Calculated properties

* Cu2C2N2SeS [Cm]: DFT (r2SCAN) hole eff. mass (directional harmonic avg.) 0.681 m_e, formation energy referenced to the P63mc phases of CuCNS and CuCNSe 1.793 meV/atom
* Mg2Nb2O7 [C2/m]: DFT (r2SCAN) hole eff. mass (directional harmonic avg.) 1.530 m_e
* YSc2H3I6 [Cm]: DFT (r2SCAN) hole eff. mass (directional harmonic avg.) 1.239 m_e
* Al4PAsSb2 [Cm]: DFT (r2SCAN) hole eff. mass (directional harmonic avg.) 0.252 m_e
* CaBi2O4 [Fdd2]: DFT-PBEsol hole eff. mass (directional harmonic avg.) 0.662 m_e, isotropic shear modulus μ (Hill approximation) 29.30 GPa, Hill-averaged Young's modulus 79.49 GPa, VRH Poisson's ratio 0.357, longitudinal sound speed in the polycrystalline material 4.144 km s⁻¹
* CdHgZn6TeSe7 [Cm]: DFT-PBEsol hole eff. mass (directional harmonic avg.) 0.184 m_e, formation energy referenced to the Cm phases of CdHgZn6Te8 and CdHgZn6Se8 9.326 meV/atom
* InAsS2Se2 [C2]: DFT-PBEsol hole eff. mass (directional harmonic avg.) 0.750 m_e
* NaPSe3 [P-1]: DFT (r2SCAN) hole eff. mass (directional harmonic avg.) 0.621 m_e